Calculated properties

vdW-DF3-opt1 run on ZnWO4(001) surface (space group P2_1/c, monoclinic), film 5.1 angstroms in thickness (remark: doubtful: it includes the strain energy of another functional's geometry) finished: surface energy = 0.98 J/m²
HISS+SOC run on FeB-type ZrGe(110) surface, film 3.4 angstroms in thickness (remark: doubtful: it includes the strain energy of another functional's geometry) finished: surface energy = 1.68 J/m²
MACE-MPA-0 (machine-learned potential) run on Ca2Cu2AsSb(11-20) surface (space group P-6m2, hexagonal), film 8.6 angstroms in thickness finished: surface energy = 0.86 J/m²
MACE-MPA-0 (machine-learned potential) run on Ru3NiAl6(010) surface (space group Amm2, orthorhombic), film 8.6 angstroms in thickness finished: surface energy = 1.59 J/m²